F on O's site next to Sc on Zr's site in monoclinic ZrO2 (space group P21/c) (charge +1, spin 1/2, on the O site with 3 Zr at a mean 2.09 Å, about C1 symmetry, nucleus: Zr with 7 O at 2.05 to 2.24 Å, 2.19 Å from the atom with the most spin) was studied in PBEsol on HSE06 geometries (remark: the isotropic part lacks core polarization), where its axial ⁹¹Zr hyperfine coupling b (A∥ = a + 2b) equals 0.29 MHz.
Within HSE06, F on O's site next to La on Zr's site in HfZrO4 (space group Pc) (polar orthorhombic phase, Hf and Zr in alternate (001) planes, charge -1, spin 1/2, on the O site with 1 Hf and 2 Zr at a mean 2.11 Å, about C1 symmetry, nucleus: Zr with 7 O at 2.07 to 2.22 Å, 3.3 Å from the atom with the most spin) (remark: hardly checked against measurements for such a metal; this charge is never the stable one; the orbital term is left out, and may be large; the isotropic part lacks core polarization) is found to have an axial ⁹¹Zr hyperfine coupling b (A∥ = a + 2b) of -3.10 MHz.